DFT results

Within WC, Co2Ga2La [I4/mmm] is found to have a calculated energy gap of 0.00 eV. Ga2LaSc [P4/mmm] (+1% uniaxial strain along [001]) was studied in DFT (LDA), where its calculated energy gap equals 0.00 eV. Within DFT (LDA), ordered YGa1.5Al1.5 [Pmmm] is found to have a volume of 18.1 Å³/atom. GeMoSi [P3212] (at 3 GPa) was studied in hybrid DFT (HSE06), where its lowest optical phonon frequency at Γ (imaginary shown as negative) equals 160.1 cm-1. Within DFT (PBEsol), ordered In0.4Ga0.6As [Imm2] is found to have a K_0 of 62 GPa. Within HISS, Au2Ca2F2SeTe [P4mm] is found to have a lowest optical phonon frequency at Γ (imaginary shown as negative) of -56.91 cm-1. Within DFT (r2SCAN), Mg2Zn2Se3Te [R3m] is found to have a calculated smallest direct gap of 1.379 eV. Within DFT (LDA), BiSnTe3 [R-3] is found to have a c44 of 15.07 GPa and a Poisson's ratio (Voigt–Reuss–Hill average) of 0.279. Within DFT (r2SCAN), RhRuSnZn [F-43m] is found to have an enthalpy of formation of -0.33 eV per atom. Within DFT (PBEsol), AuCu4Rh [F-43m] is found to have an electron-phonon resistivity at 300 K of 7.1 μΩ-cm. TiSiO4 (titanium orthosilicate) [I-4m2] was studied in MACE-MPA-0 (machine-learned potential), where its Voigt–Reuss–Hill shear modulus equals 87.88 GPa, its Young's modulus E in the Hill approximation equals 231.0 GPa, its c11 equals 315.6 GPa, its c12 equals 147.2 GPa, its c13 equals 160.2 GPa and its c33 equals 297.7 GPa. RbNbO3 [P4mm] was studied in TASK, where its calculated smallest direct gap equals 3.554 eV. Br6GeSbTl [P312] was studied in DFT (r2SCAN), where its lowest optical phonon frequency at Γ (imaginary shown as negative) equals -61.40 cm-1, its mean clamped-ion dielectric constant equals 4.702 and its direction-averaged n(0) equals 2.168. Cs2LiAlCl6 [Fm-3m] (at 1 GPa) was studied in hybrid DFT (HSE06), where its volume equals 25.1 Å³/atom. BeMg2Te3 [Cc] was studied in HSEsol+SOC, where its calculated smallest direct gap equals 3.133 eV and its reciprocal of the direction-averaged inverse hole effective mass equals 0.368 m₀. Within AM05, S5Sn4Sr2Te [C2] is found to have an enthalpy of formation of -0.88 eV per atom.